DFT results

| crystal | space group | theory | result |
|---|---|---|---|
| SnPtS | Pca2₁, No. 29 | r2SCAN+rVV10 | electron density-of-states effective mass 0.62 mₑ; electron effective mass in the lightest direction 0.20 mₑ; maximum directional electron effective mass 0.33 mₑ; splitting between the lowest and next conduction bands at the conduction band minimum 0.63 eV; valence-band DOS effective mass 1.83 mₑ; smallest principal effective mass of holes 0.31 mₑ |
| RbSrPt2As2 | P-3m1 | DFT (r2SCAN) | magnetic moment per atom 0.00 μB/atom |
| LaGeSbO₆ | P312, No. 149 | DFT (r2SCAN) | average electron effective mass 0.51 mₑ |
| AlPS4 | I-4 | DFT (LDA) | TD-DFT optical penetration depth δp at λ = 30.4 nm 316.1 nm; TD-DFT optical penetration depth δp at λ = 58.4 nm 18.2 nm; TD-DFT reflectivity R at λ = 30.4 nm 0.25 %; TD-DFT reflectivity R at λ = 58.4 nm 10.4 %; optical penetration depth at 30.4 nm divided by that at 58.4 nm 17.4 |
| PbKF₃ | R3c, No. 161 | hybrid DFT (HSE06) | calculated smallest valence-to-conduction band separation at the same k-point 5.74 eV |
| Pb₂Li₅ | R-3m, No. 166 | DFT (r2SCAN) | ΔEf -0.39 eV per atom |
| AuRbCsF | Cmcm, No. 63 | r2SCAN+rVV10 | magnetic moment per atom 0.00 μB/atom |
| Nb2MoAsTe3 | P21/m | r2SCAN+rVV10, from the Fermi surface | average unscreened plasma frequency 1.87 eV |
| indium(III) bromide | R-3c, No. 167 | hybrid DFT (HSE06) | calculated electronic band gap 2.12 eV |
| NF₈Br | Cm, No. 8 | BSE on r2SCAN | nitrogen K-edge XANES linear dichroic signal 17.326 Mb; energy of the first N K-edge peak below the conduction band minimum (BSE) 5.4 eV |
| ordered GaI₀.₅Cl₃.₅ | C2, No. 5 | r2SCAN+D4 | cell volume per atom 34.2 Å³ per atom |
| CdSb2Se | P63/mmc | HSE06 with spin-orbit coupling | energy gap Eg from HSE06 with spin-orbit interaction 0.24 eV; E_inv (HSE06, negative for inverted bands) -0.62 eV; HSE06 topological band gap 0.24 eV |